Simulation summary

Task: estimate the r2SCAN+rVV10 result for glassy indium tin aluminum oxide (In0.66Sn0.23Al0.11O1.615) (remark: a learned potential made the glass).
Answer: Cahill-Pohl minimum thermal conductivity at 300 K 0.93 W/(m·K), high-temperature limit of the Cahill-Pohl minimum thermal conductivity 1.0 W/(m·K), longitudinal speed of sound 5.19 km s⁻¹ and transverse sound velocity 2.61 km s⁻¹

Task: estimate the r2SCAN+rVV10 result for glassy As-Te-Se (32 at.% Te and 25 at.% Se, balance As) (remark: a learned potential made the glass; its conductivities tend to be high).
Answer: Cahill-Pohl minimum thermal conductivity at 300 K 0.25 W/(m·K), high-temperature limit of the Cahill-Pohl minimum thermal conductivity 0.26 W/(m·K), longitudinal speed of sound 2.19 km s⁻¹ and transverse sound velocity 1.16 km s⁻¹

Q: What does r2SCAN+rVV10 give for an amorphous solid of 5.0% Li2O, 95.0% GeO2 by moles (remark: a learned potential made the glass; the cells have voids)?
A: The Cahill-Pohl minimum thermal conductivity at 300 K is 0.71 W/(m·K), the high-temperature limit of the Cahill-Pohl minimum thermal conductivity is 0.75 W/(m·K), the longitudinal speed of sound is 3.77 km s⁻¹ and the transverse sound velocity is 2.29 km s⁻¹.

Q: What does r2SCAN+rVV10 give for glassy silicon lanthanum oxide (Si0.61La0.39O1.805) (remark: a learned potential made the glass)?
A: The Cahill-Pohl minimum thermal conductivity at 300 K is 0.89 W/(m·K), the high-temperature limit of the Cahill-Pohl minimum thermal conductivity is 0.98 W/(m·K), the longitudinal speed of sound is 4.93 km s⁻¹ and the transverse sound velocity is 2.70 km s⁻¹.

Task: estimate the r2SCAN+rVV10 result for glassy IGTO (Sn:In:Ga = 52:26:22) (remark: a learned potential made the glass).
Answer: Cahill-Pohl minimum thermal conductivity at 300 K 0.96 W/(m·K), high-temperature limit of the Cahill-Pohl minimum thermal conductivity 1.1 W/(m·K), longitudinal speed of sound 5.24 km s⁻¹ and transverse sound velocity 2.70 km s⁻¹

Q: What does r2SCAN+rVV10 give for glassy silicon yttrium aluminum oxide (Si0.57Y0.27Al0.16O1.785) (remark: a learned potential made the glass)?
A: The Cahill-Pohl minimum thermal conductivity at 300 K is 1.1 W/(m·K), the high-temperature limit of the Cahill-Pohl minimum thermal conductivity is 1.2 W/(m·K), the longitudinal speed of sound is 5.76 km s⁻¹ and the transverse sound velocity is 3.24 km s⁻¹.

Q: What does r2SCAN+rVV10 give for glassy tin silicon indium oxide (Sn0.65Si0.25In0.1O1.95) (remark: a learned potential made the glass)?
A: The Cahill-Pohl minimum thermal conductivity at 300 K is 0.96 W/(m·K), the high-temperature limit of the Cahill-Pohl minimum thermal conductivity is 1.1 W/(m·K), the longitudinal speed of sound is 5.16 km s⁻¹ and the transverse sound velocity is 2.73 km s⁻¹.

Task: estimate the r2SCAN+rVV10 result for glassy zinc silicon tungsten oxide (Zn0.59Si0.21W0.2O1.61) (remark: a learned potential made the glass).
Answer: Cahill-Pohl minimum thermal conductivity at 300 K 0.81 W/(m·K), high-temperature limit of the Cahill-Pohl minimum thermal conductivity 0.88 W/(m·K), longitudinal speed of sound 4.18 km s⁻¹ and transverse sound velocity 2.29 km s⁻¹